We ran GGA-PBEsol on amorphous Ni3Al (melt-quenched, begun with parallel moments) (remark: a learned potential made the glass) and found that its characteristic distance from Al to its nearest Al neighbour is 2.78 angstrom, its Al-to-closest-Ni separation (typ.) is 2.35 angstrom and its characteristic distance from Ni to its nearest Ni neighbour is 2.34 angstrom.